compound, case, method, remark, isotropic ²⁹Si hyperfine coupling a [MHz], axial ²⁹Si hyperfine coupling b (A∥ = a + 2b) [MHz]
silicon (Si), "Hf interstitial, charge 0, spin 1, about C3v symmetry, nucleus: Si with 4 Si at 2.34 to 2.46 Å and 1 Hf at 2.77 Å, 2.77 Å from the atom with the most spin, mean of 3 alike", PBEsol on HSE06 geometries, the ground state is unsure; sensitive to the k-mesh; the isotropic part lacks core polarization, -1.83, -4.61